crystal	space group	functional	remark	ΔE_f [eV atom⁻¹]
orthorhombic Nb5HfN6	#65	SCAN	doubtful: it includes the strain energy of another functional's geometry	-1.3
MgSnO3	C2/m	DFT (PBE)	-	-2.0
tetragonal Ni2Li5O2F5	#139	PBE+U	-	-2.6
rhombohedral Hg3Cd2Se3Te2	#160	PBE+D3	doubtful: it includes the strain energy of another functional's geometry	-0.3